Computed values

orthorhombic Al1 Ga2 N4 Sc1 [Amm2] | r2SCAN meta-GGA | calculated widest DOS gap near the Fermi level EF 2.829 eV | calculated gap between the highest occupied and lowest unoccupied levels 2.829 eV